Simulation summary

Crystal & System & Functional & Remark & Initial-state O 1s binding energy relative to the average for oxygen in the defect-free film [eV] & Initial-state chemical shift of the O 1s XPS binding energy from the same atom's defect-free value [eV] \\
\hline
a-InGaZnO4 & O atom (bonded to 1 In and 3 Zn; 3.86 Å from the defect) at an O vacancy holding one H (charge -1; as H on metal; the missing O was bonded to 1 Ga and 2 Zn; nearest metals Ga at 1.7 Å, Zn at 1.9 Å, Zn at 2.1 Å, Ga at 3.2 Å and Ga at 3.6 Å) & r²SCAN & not checked against measurements; a learned potential made the glass; it may ionize in a larger cell; metals trap two of the electrons, and in HSE06 such forms are almost never as stable as charge +1; without the cell's charged background, about 0.2 eV higher per unit of positive charge; with the core hole its sign may differ & 0.11 & 0.01 \\